Simulation summary

Calculations on an O vacancy near the interface of amorphous Al2O3 on bixbyite In2O3(001) (3.0 Å into the amorphous Al2O3 from interface 1, at a site bonded to 3 Al) with TASK (remark: one site in one model; a metastable level in HSE06; the same calculation in HSE06 missed its lab check) yield a +1/0 ionization level above the VBM of bixbyite In2O3 of 2.40 eV.